First-principles data

| compound | space group | method | result |
|---|---|---|---|
| monoclinic HfNi₂Pd₂Sb₄Zr₂ | Pm | r²SCAN | Hf 5d PDOS at E_F (states/eV/Hf atom) 0.32; Zr 4d PDOS at E_F (states/eV/Zr atom) 0.58; Ni 3d PDOS at E_F (states/eV/Ni atom) 0.29; Pd 4d PDOS at E_F (states/eV/Pd atom) 0.12; Sb 5s PDOS at E_F (states/eV/Sb atom) 0.012; Sb 5p PDOS at E_F (states/eV/Sb atom) 0.12 |
| La2Pd4AuGe3 | P-4m2 | r²SCAN | formation energy -0.81 eV per atom |
| Sr2IrTaO6 | Fm-3m | r²SCAN | electron effective mass for density of states calculations 3.9 m₀; N_c at 300 K 1.9e+20 cm⁻³; gap to the next-higher conduction band 0.00 eV; effective mass (holes) 1.7 m₀; m_dh* 11 m₀; valence band effective density of states N_v at 300 K 8.6e+20 cm⁻³ |
| Cu2ZrTe2S | C2/m | r²SCAN | energy separation ΔE to the next valence band 0.29 eV |
| tetragonal AlAuSc₂ | P4/mmm | r²SCAN | bulk resistivity times mean free path along the axis where the product is largest 19.5 ×10⁻¹⁶ Ω m² |
| MoFe2Ni | I-4m2 | r²SCAN | NN Fe–Ni separation 2.55 Å; NN Mo–Fe separation 2.55 Å |
| orthorhombic Al₈CaRh₂ | Pbam | r²SCAN | DOS at E_F 0.14 per eV per atom |
| orthorhombic Au₃La₂Sn | Pmm2 | r²SCAN | mean atomic volume 25.2 Å^3/atom |